Calculated properties

crystal & symmetry & case & theory & result & measured \\
\hline
CsZn2(BO3)Cl2 & R32 & - & r²SCAN+rVV10 & compression modulus 38 GPa & - \\
alpha-chromic oxide & - & - & PBE+U & crystal density 5.04 g/cm³ & density 5.2 g/cm³ (hexagonal, listed as specific gravity) \\
hexagonal LuPO4 (lutetium orthophosphate) & #181 & - & PBE & calculated Eg 5.27 eV & LuPO4 (I41/amd): band gap 8.27 eV (approximate) \\
tetragonal Rb2CaH4 & #139 & gap: HSE06, wavelength: 589, thickness: 500 & r²SCAN with independent particles and HSE06's gap, where absorption reaches 1 per μm & absorption onset (α = 1 μm⁻¹) 4.43 eV & - \\